Task: estimate the vdW-DF2 result for GaBeB [F-43m].
Answer: near-Fermi-level density of states (DOS, window half-width ≈ 0.2 eV) 0.064 states/eV per atom, Voigt–Reuss–Hill shear modulus 60.96 GPa, Hill Young's modulus EH 156.8 GPa, C11 267.7 GPa, C12 49.30 GPa and C44 40.40 GPa

Q: What does SCAN give for LiTaRuSi [F-43m]?
A: The me* is 0.33 m_e.

Task: estimate the HSE06 result for SnBa5S6 [C2/m].
Answer: a 7.743 Å, unit-cell edge length b 13.41 Å, lattice parameter c 7.736 Å, density ρ 4.376 g/cm3, average nearest-neighbor distance 3.105 Å and lattice angle β of the conventional cell 109.5 degrees

Task: estimate the PBEsol result for BaNa4As2 [R-3m].
Answer: bulk elastic modulus 28 GPa

Task: estimate the r2SCAN+D3(BJ) result for Mo3SnS6Te2 [P3m1].
Answer: formation energy from the elements -0.59 eV atom⁻¹

Task: estimate the DD-r2SCANH result for Sr2ZnO2Br2 [C2/m] (on the lattice of Sr2ZnO2I2).
Answer: calculated band gap 6.17 eV

Task: estimate the r2SCAN+D3(BJ) result for GaBiTe3 [Cmc21].
Answer: calculated direct band gap 1.205 eV

Task: estimate the GW (G₀W₀@HSE06) result for B2 barium monotelluride.
Answer: calculated direct band gap 2.174 eV

Task: estimate the LDA result for Ca3BrCl5 [Amm2].
Answer: me* 0.99 m_e

Task: estimate the ωB97X result for LaBaNO [R3m] (+1% isotropic strain within the (10-10) plane).
Answer: average volume per atom 20.6 Å3/atom

Q: What does PET-MAD-S 1.6+D3(BJ) (machine-learned potential) give for MgZrO3 [Imma]?
A: The average volume per atom is 11.7 Å3/atom.

Task: estimate the LDA result for GeCSi6 [Pm].
Answer: calculated band gap 0.00 eV

Task: estimate the HSE06 result for YSH [P-6m2].
Answer: calculated direct band gap 3.097 eV

Q: What does MACE-MPA-0 (machine-learned potential) give for ordered Cd0.75Zn0.25S0.125Se0.875 [P3m1]?
A: The Voigt–Reuss–Hill shear modulus is 15.21 GPa, the Hill Young's modulus EH is 40.92 GPa, the C11 is 63.81 GPa, the C12 is 35.66 GPa, the C13 is 28.89 GPa and the C33 is 83.12 GPa.

Q: What does HSE06 give for Lu3As2S [P-3m1]?
A: The formation energy from the elements is -1.82 eV atom⁻¹.

Task: estimate the PBEsol result for GeSi7C8 [F-43m] (remark: without LO-TO splitting).
Answer: maximum zone-center phonon frequency (no LO-TO splitting) 820 1/cm

Q: What does PBEsol give for AgScSe2 [R3m] (+1.5% strain applied along the [0001] axis)?
A: The wavenumber of the lowest-lying optical phonon at the Brillouin zone centre (negative if imaginary) is 55.23 1/cm.

Task: estimate the LDA result for HfTeSe [C2/m] (under 6 GPa pressure).
Answer: near-Fermi-level density of states (DOS, window half-width ≈ 0.2 eV) 0.202 states/eV per atom

Task: estimate the PBEsol result for Ga5IrSc3 [P-62m] (remark: without LO-TO splitting).
Answer: maximum zone-center phonon frequency (no LO-TO splitting) 248 1/cm

Q: What does r2SCAN give for Al3Rh2Ta [P4mm]?
A: The calculated band gap is 0.00 eV.

Q: What does r2SCAN give for ordered Cs0.5Rb0.5Te [Pmc21] (+1% isotropic strain within the (001) plane) (remark: without LO-TO splitting)?
A: The maximum zone-center phonon frequency (no LO-TO splitting) is 168 1/cm.

Q: What does WC give for MgTiCuZn [F-43m] (at 20 GPa)?
A: The near-Fermi-level density of states (DOS, window half-width ≈ 0.2 eV) is 0.477 states/eV per atom and the mean magnitude of the group velocity on the Fermi surface is 4.449 10⁵ m/s.

Task: estimate the MS-B86bl result for AlAgZr2 [P4/mmm] (+1.5% strain applied along the [110] axis) (remark: doubtful: the average over energy may be far from the value at the Fermi level itself, and can even change the other way).
Answer: near-Fermi-level density of states (DOS, window half-width ≈ 0.2 eV) 0.802 states/eV per atom

Q: What does PBEsol give for LaGaSi2 [P-3m1] (remark: without LO-TO splitting)?
A: The maximum zone-center phonon frequency (no LO-TO splitting) is 351 1/cm.